Calculated properties

Calculations on a neutral Ag vacancy (site 1 of 3) in LaAg5Zn7 (C2) (26-atom cell) with GGA-PBEsol yield a density of states within about 0.4 eV of the Fermi energy of 0.385 states/eV per atom.

Calculations on tetragonal Sc₂HfIr₉ (P4/mmm) with HSE yield a density of states within about 0.4 eV of the Fermi energy of 0.666 states/eV per atom.

Calculations on orthorhombic Hf₃Ir₂PdZnIn₂ (Amm2) with r²SCAN yield a density of states within about 0.4 eV of the Fermi energy of 0.449 states/eV per atom.

Calculations on a substitutional gold impurity at the nickel site in tetragonal Ir₂CoNiAl₄ (P4/mmm) (substituted fraction x = 1/4) with DFT-LDA yield a density of states within about 0.4 eV of the Fermi energy of 0.448 states/eV per atom, a total spin magnetic moment of the cell of 0.005 μB and a maximum atom-resolved spin moment of 0.002 μB.